Simulation summary

Within r2SCAN meta-GGA, MnFe7B4 in Amm2 is found to have a net spin moment of 1.59 μB per atom.
Within r2SCAN meta-GGA, WC in Fm-3m is found to have a net spin moment of 0.00 μB per atom.
Al₂WO₆ in No. 60 was studied in r²SCAN+U, where its net spin moment equals 0.00 μB per atom.
Within r2SCAN meta-GGA, Y₂ReC₂ in No. 62 is found to have a net spin moment of 0.00 μB per atom.
BeSiN₂ in No. 156 was studied in r2SCAN meta-GGA, where its net spin moment equals 0.00 μB per atom.
Ti₅VCrSb in No. 25 was studied in r2SCAN meta-GGA, where its net spin moment equals 0.00 μB per atom.
Within r2SCAN meta-GGA, orthorhombic LaTiO3 in Pnma is found to have a net spin moment of 0.00 μB per atom. Experimentally, LaTiO3 (phase not stated) has a saturation moment per atom of 0.0014 μB (4.2 K, weak ferromagnet).
Within r²SCAN+U, MnTiIrO₆ in No. 149 is found to have a net spin moment of 0.22 μB per atom.
Within r²SCAN+rVV10, Sc₂Pd₅Bi₃ in No. 12 is found to have a net spin moment of 0.00 μB per atom.
Ti3NbAs5 in R3m was studied in r²SCAN+rVV10, where its net spin moment equals 0.00 μB per atom.
Within r2SCAN meta-GGA, ordered Rb₀.₅Li₀.₅NO₃ in No. 4 is found to have a net spin moment of 0.00 μB per atom.
Within r2SCAN meta-GGA, Mo₂N in No. 194 is found to have a net spin moment of 0.00 μB per atom.
Within r2SCAN meta-GGA, CaS in No. 194 is found to have a net spin moment of 0.00 μB per atom.
CoGaNbS4 in P-3m1 was studied in r²SCAN+rVV10, where its net spin moment equals 0.09 μB per atom.
Within r²SCAN+U, Zn₃VO₅ in No. 4 (remark: the magnetic order is undecided) is found to have a net spin moment of 0.00 μB per atom.
Within r²SCAN+U, Ti₃Ru₂Ir₃Si₂O₂₀ in No. 65 (remark: the magnetic order is undecided) is found to have a net spin moment of 0.04 μB per atom.
Au₃TaSe₄ in No. 215 was studied in r²SCAN+rVV10, where its net spin moment equals 0.00 μB per atom.
Within r2SCAN meta-GGA, wolframite-type MnMoO₄ is found to have a net spin moment of 0.00 μB per atom.
GeSbAsSe5 in Pnn2 was studied in r²SCAN+rVV10, where its net spin moment equals 0.00 μB per atom.
Na₄Li₇Cu₃SiTe₉ in No. 20 was studied in r2SCAN meta-GGA, where its net spin moment equals 0.00 μB per atom.
Cu5FeSc6O13 in P-6m2 was studied in HSE06 hybrid DFT, where its net spin moment equals 0.00 μB per atom.
Within r²SCAN+rVV10, MgPd₅P₄ in No. 13 is found to have a net spin moment of 0.00 μB per atom.
Within r2SCAN meta-GGA, KSnSb in No. 186 is found to have a net spin moment of 0.00 μB per atom.
LiMgAlP₂ in No. 216 was studied in r²SCANh, where its net spin moment equals 0.00 μB per atom.
Within r²SCAN+rVV10, BiMo₂O₇ in No. 125 is found to have a net spin moment of 0.00 μB per atom.
Within r2SCAN meta-GGA, NiSi in No. 12 is found to have a net spin moment of 0.00 μB per atom.
Within r²SCAN+rVV10, Bi₃O₂S₂F in No. 107 is found to have a net spin moment of 0.00 μB per atom.
Within r2SCAN meta-GGA, Nb2Fe3Co in R-3m is found to have a net spin moment of 1.56 μB per atom.
Within r2SCAN meta-GGA, LaCr₃Sn in No. 51 is found to have a net spin moment of 0.00 μB per atom.
Na2V6O15 in P21/m was studied in r²SCAN+U, where its net spin moment equals 0.03 μB per atom.
Within r2SCAN meta-GGA, NiSn in No. 194 is found to have a net spin moment of 0.00 μB per atom.
ordered CrMn₂Ge₀.₅Si₀.₅C in No. 38 was studied in r2SCAN meta-GGA, where its net spin moment equals 0.39 μB per atom.